Simulation summary

According to HSE06 on r²SCAN geometries, an O atom (neighbours Ga at 1.93 Å (which has 4 O), Zn at 1.93 Å (4 O), In at 2.10 Å (5 O), Zn at 2.34 Å (5 O); H at 2.04 Å; 1.78 Å from the defect) at an O vacancy with one H 3.7 Å away (charge -1; as H on metal; the missing O was bonded to 1 In, 1 Ga and 2 Zn; the metals nearest to the vacant site are Ga at 1.2 Å, Ga at 1.7 Å, Ga at 2.8 Å, Zn at 3.0 Å and In at 3.3 Å) in amorphous InGaZnO4 (cooled at 3 K/ps) (remark: such values missed their lab check; a learned potential made the glass; it may ionize in a larger cell; metals trap two of the electrons, and in HSE06 such forms are almost never as stable as charge +1) has a quadrupole coupling C_Q of ¹⁷O of 4.17 MHz and a field-gradient asymmetry η of 0.67.

At the TASK level, O-deficient site (V_O) with added N close to the a-Al$_{2}$O$_{3}$/a-InGaZnO$_{4}$ interface (z = 1.6 Å into amorphous InGaZnO$_{4}$, with z = 0 at interface 2) (remark: one site in one model; includes a wider rearrangement of the stack; an unsure charge correction; the same calculation in HSE06 missed its lab check) shows a transition level above valence band of amorphous InGaZnO4 (+5/+4) of 1.24 eV and a transition level above valence band of amorphous InGaZnO4 (+4/-1) of 1.11 eV.

At the HSE06 ΔSCF on r²SCAN+rVV10 geometries level, an F atom (bonded to Mo, and to La of the surface; accepting 2 H bonds from O) of intact adsorbed MoF6 on (0001) face of hexagonal-phase La$_{2}$O$_{3}$ after hydroxylation, with OH at an areal density of 10.0 nm⁻² (θ = 0.83 nm⁻²) (remark: its lab check passed, but had no case like this; one of several forms of this termination; the surface is metastable, as it has a lower form; a bond of the surface opens; a little less sure, as it converged slowly) shows a core-level F 1s binding energy (from the vacuum level of the adsorbate-free surface, calibrated to one measured line) of 688.34 eV.

At the HSE06 on r²SCAN geometries level, an O atom (bonded to 4 In; to 3 In without the defect; 2.50 Å from the defect) at an O vacancy holding one H (charge -1; as H on metal; the missing O was bonded to 4 In; nearest metals In at 2.0 Å, In at 2.3 Å, In at 2.3 Å, In at 2.3 Å and In at 3.6 Å) in amorphous ternary oxide containing indium and gallium in a mole ratio of 3 to 1 (remark: such values missed their lab check; a learned potential made the glass; it may ionize in a larger cell; metals trap two of the electrons, and in HSE06 such forms are almost never as stable as charge +1) shows a quadrupole coupling C_Q of ¹⁷O of -1.96 MHz.

According to harmonic transition-state theory on rev-vdW-DF2, the formation of Mo(NH$_{3}$)* and P* from Mo(NH$_{3}$)P* on the Mo/N-terminated β-Mo$_{2}$N(001) slab (remark: this method missed its lab check on barriers; an earlier saddle may be higher; no saddle was found on the path) has a log10 of the forward rate constant in s⁻¹ (200 °C) of 8.8, a log10 of the forward rate constant in s⁻¹ (300 °C) of 9.8, a log10 of the forward rate constant in s⁻¹ (400 °C) of 10.5 and a log10 of the backward rate constant in s⁻¹ (300 °C, per site at unit coverages) of 10.0.

At the G0W0@ωB97X-D3(BJ)//ωB97X-D3(BJ) level, gaseous Si(NHtBu) (name: (tert-butylamido)silicon) (remark: not checked against measurements) shows a binding energy of occupied level 7 (counted from the highest, with levels of like energy grouped) of 13.4 eV, a binding energy of occupied level 8 (counted from the highest, with levels of like energy grouped) of 13.4 eV, a binding energy of occupied level 9 (counted from the highest, with levels of like energy grouped) of 13.8 eV, a binding energy of occupied level 10 (counted from the highest, with levels of like energy grouped) of 14.2 eV, a binding energy of occupied level 11 (counted from the highest, with levels of like energy grouped) of 15.0 eV and a binding energy of occupied level 12 (counted from the highest, with levels of like energy grouped) of 15.5 eV.

According to rev-vdW-DF2//r²SCAN+rVV10, the reaction Zr(OiPr)2* + 2 F* → ZrF2(OiPr)2(g) at the added Zr atom (originally bonded to 6 F) on β-phase ZrF$_{4}$(100) with a single added ZrF$_{4}$ unit (1.54 nm² surface cell) (remark: not checked against measurements; a state may be metastable) has a desorption energy of the etch product of 2.01 eV.

At the LC-ωPBE-D3(BJ)/SMD//B3LYP-D4 level, the aqueous cleavage of the Si-O bond of Si(CH=CH2)(CH3)2-OSiH3 (a cluster model of a silylated oxide or low-k film) by H3PO4 (adduct-free direct pathway, 1 M etchant, 3 added explicit waters) (remark: this method missed its lab check) shows a Gibbs energy barrier at 25 °C (largest rise from the reactants or any minimum reached first) of 94.8 kJ/mol and a log10 of the Eyring rate per bond in s⁻¹ (25 °C, 1 mol/L of etchant) of -3.8.

According to HSE06, the Pt$_{\mathrm{Si}}$–Ga$_{\mathrm{Si}}$ complex in diamond cubic silicon (charge 0, spin 1/2, about Cs symmetry, nucleus: Si with 3 Si at 2.34 to 2.36 Å and 1 Ga at 2.39 Å, 4.01 Å from the atom with the most spin) has a net spin on the atom (in its Voronoi cell) of 0.040 electrons, a net s spin on the atom (in its PAW sphere) of 0.003 electrons and a net p spin on the atom (in its PAW sphere) of 0.017 electrons.

At the binary-encounter-Bethe (BEB) theory on G0W0 levels//ωB97X-D3(BJ) level, gaseous Fe(PF3) (name: (trifluorophosphine)iron) (remark: not checked against measurements; a ground state's spin is unsure) shows an electron-impact ionization rate coefficient (Maxwellian electrons, kT = 2 eV) of 1.1e-15 m³/s, an electron-impact ionization rate coefficient (Maxwellian electrons, kT = 3 eV) of 4.8e-15 m³/s, an electron-impact ionization rate coefficient (Maxwellian electrons, kT = 5 eV) of 2e-14 m³/s and an electron-impact ionization rate coefficient (Maxwellian electrons, kT = 10 eV) of 7.8e-14 m³/s.

At the HSE06 ΔSCF on r²SCAN+rVV10 geometries level, an O atom (in C5HF6O2; bonded to C, and to Ga of the surface; O-C 1.38 Å, O-surface Ga 1.89 Å) of reacted hexafluoroacetylacetone (enol) (split into C5HF6O2 (on Ga and N) and H (on N)) on clean GaN(10$\bar{1}$0) surface (θ = 1.01 nm⁻²) (remark: not checked against measurements; other products may be lower) shows a core-level O 1s binding-energy shift (relative to O bonded to C in gaseous Hhfac) of -3.22 eV.

At the PBEsol level, the band of the antisymmetric Mo-F stretch of F bonded to Mo (one mode per cell) at the reacting site after the step O-H* + MoF6 → O-MoF5* + HF on hydroxylated m-HfO$_{2}$($\bar{1}$11) with 2.3 terminal and 2.3 bridging OH groups per nm² (cell area 1.3 nm²) (remark: such values missed their lab check in r2SCAN+rVV10; other bonds also changed, which the equation doesn't show; the product may have lower forms) shows a harmonic wavenumber of 633 cm-1.